DFT results

wurtzite GaN, Ca_{Ga}–Mg_{Ga} complex, charge 0, spin 1, about C1 symmetry, nucleus: Ga with 4 N at 1.93 to 1.94 Å, 1.93 Å from the atom with the most spin / HSE06 / C_Q(⁶⁹Ga): 13.0 MHz / asymmetry parameter η: 0.51 / Voronoi spin population of the atom: -0.007 electrons / s contribution to the site's PAW-sphere spin magnetisation: -0.006 electrons / p contribution to the site's PAW-sphere spin magnetisation: -0.013 electrons / integrated d spin density inside the atomic PAW sphere: 0.009 electrons
beta-Ga2O3 (space group C2/m), Be on Ga's site next to interstitial H, charge +1, spin 1/2, on the Ga site with 4 O at a mean 1.84 Å, about C1 symmetry, nucleus: Ga with 4 O at 1.82 to 1.87 Å, 3.36 Å from the atom with the most spin / PBEsol on HSE06 geometries / C_Q(⁶⁹Ga): 21.1 MHz / Voronoi spin population of the atom: -0.001 electrons
InGaZnO4 (IGZO) (space group P2/m), Ga-site Tc, Ga and Zn ordered in rows, charge 0, spin 2, about Cs symmetry, nucleus: Ga with 5 O at 1.84 to 2.23 Å, 3.41 Å from the atom with the most spin, mean of 2 alike / HSE06 / C_Q(⁶⁹Ga): 16.4 MHz / asymmetry parameter η: 0.43 / Voronoi spin population of the atom: 0.012 electrons / s contribution to the site's PAW-sphere spin magnetisation: 0.006 electrons / p contribution to the site's PAW-sphere spin magnetisation: 0.006 electrons / integrated d spin density inside the atomic PAW sphere: 0.003 electrons
alpha-Al₂O₃, Ga_{Al}–V_{Al} complex, charge 0, spin 3/2, about C1 symmetry, nucleus: Ga with 6 O at 1.87 to 2.06 Å, part of the defect, 2.03 Å from the atom with the most spin / DD-PBE0 on HSE06 geometries (remark: a state with opposed spins is lower; the ground state is unsure) / C_Q(⁶⁹Ga): 14.1 MHz / Voronoi spin population of the atom: -0.007 electrons
HfZrO₄ (space group Pc, No. 7), Ga_{Hf}–N_{O} complex, polar orthorhombic phase, Hf and Zr in alternate (001) planes, charge -1, spin 1/2, on the O site with 2 Hf and 1 Zr at a mean 2.11 Å, about C1 symmetry, nucleus: Ga with 1 N at 1.95 Å and 5 O at 2.00 to 2.15 Å, part of the defect, 1.95 Å from the atom with the most spin / DD-PBE0 on HSE06 geometries (remark: this charge is never the stable one) / C_Q(⁶⁹Ga): -27.1 MHz / Voronoi spin population of the atom: -0.005 electrons